Crystal; System; Theory; Remark; Average high-frequency dielectric constant ε_∞
Si,Ce-codoped polar orthorhombic ZrO2 (Pca2₁) with 3.12% Si and 3.12% Ce on the cation sites; stress-free, one quasi-random Zr30SiCeO64 cell; LDA; not checked against measurements; 5.53
tetragonal (P42/nmc) HfO2 with S on 3.12% of the anion sites; stress-free, Hf32O62S2 cell; r²SCAN+rVV10; "not checked against measurements; the tetragonal cell is distorted, and is tetragonal only on average"; 4.90